formula & symmetry & method & remark & result \\
\hline
OsBe2H6 & Fm-3m & r²SCAN & - & calculated VBM–CBM gap 2.95 eV \\
YAgO2 & R-3m & HSE & - & calculated lowest direct bandgap 4.36 eV; density ρ 5.75 g/cc \\
SrLa2Rh3Si3 & Pmmn & r2SCAN+rVV10 & - & E_form -0.93 eV/atom \\
F|Si2Ge1|H at +2.6% strain with 15×10¹² electrons per cm² & - & LDA (rigid bands) & - & ΔE_g (Stark) -32 meV \\
ZrCoSn & No. 62 & r²SCAN & - & density ρ 8.03 g/cc; E_hull (compound itself excluded from the hull) 53 meV/atom; E_coh per atom 4.97 eV/atom; density of states at the Fermi energy 0.37 per eV per atom \\
diamond (C) containing 10^19.7 B atoms/cm³, synthesized in 10^−1 bar of hydrogen at 1700 °C and subsequently heat-treated at 700 °C & - & r2SCAN & hydrogen from H2 or its compound with the anion, whichever gives it the lower chemical potential; in holes, at the solubility limit & log10 of the maximum achievable doping in cm⁻³ 20.28 \\
La₂IrAg(211) slab & No. 225 & GGA-PBE & - & surface formation energy 0.72 J/m^2 \\
Mg3Zn4Ge4TeO18 & P3 & HSE & - & calculated lowest direct bandgap 4.60 eV \\